- RuNi2Pt2Pd [P4/mmm], -1% biaxial strain in the (001) plane: DFT (PBEsol) strain normal to the (001) plane 1.263 %
- Nb10Pb7 [P-31m]: SCAN+rVV10 volume 21 Å³ per atom
- Mn3Ge [P6_3/mmc], +2.4% uniaxial strain along [1-100]: PBEsol+DMFT calculated band gap 0.0 eV; vs experimental value: unstrained Mn3Ge (phase not stated): band gap = 0 eV (a metal, no gap)
- MoCo7 [P-6m2]: PET-OMat-S (machine-learned potential) volume 11 Å³ per atom
- Ti4TaC5 [I4/m], at 15 GPa: DFT (r2SCAN) change in volume -4.769 %
- alpha-N [Pa-3], +0.75% shear strain between [001] and [110]: HSE06+D3(BJ) (remark: doubtful) hole mass (harmonic mean over directions) 8.596 m_e
- Ba3As2N [P-62m]: DFT (r2SCAN) electron effective mass 0.28 electron masses
- C8H6I4 [P-1], at 4.5 GPa: rVV10 volume 14 Å³ per atom
- BaSrCo4O8 [P-3], -1.5% uniaxial strain along [0001]: DFT (PBEsol) magnetic moment 0.0 μB per atom
- MnPt2Pd8 [C2/m], no spin: DFT (r2SCAN) volume 15 Å³ per atom
- C10H5Cl2NO2 [P-1], at 3 GPa: GW (G0W0@r2SCAN) calculated band gap 4.6 eV
- Fe3Pd [Immm]: PET-OMat-S (machine-learned potential) (remark: without LO-TO splitting) highest zone-center phonon 260 cm⁻¹